Calculated properties

As2GaIn3N2 [Cmm2] | rev-vdW-DF2 | V/N 21 Å3/atom
B3 MgSe, at a pressure of 0.5 GPa | r2SCAN meta-GGA | G_VRH 17.80 GPa | VRH-averaged elastic modulus E 47.97 GPa | elastic constant C11 65.66 GPa | elastic constant C12 45.92 GPa | elastic constant C44 26.39 GPa